First-principles data

β-gallia, Ni dopant on a Ga site, q = +1 defects on Ga(oct) sites at 1E20/cm³, excl. free-carrier scattering / r2SCAN + T-matrix and Boltzmann transport (remark: this method missed its lab check on dopants that give free carriers; the change in the bonds probably reaches beyond the atoms calculated) / mean phonon-defect scattering rate from the mass change alone (1.5 THz) 0.011 ns⁻¹ / mean phonon-defect scattering rate from the mass change alone (2 THz) 0.039 ns⁻¹ / mean phonon-defect scattering rate from the mass change alone (3 THz) 0.20 ns⁻¹ / mean phonon-defect scattering rate from the mass change alone (4 THz) 1.6 ns⁻¹ / mean phonon-defect scattering rate from the mass change alone (6 THz) 2.8 ns⁻¹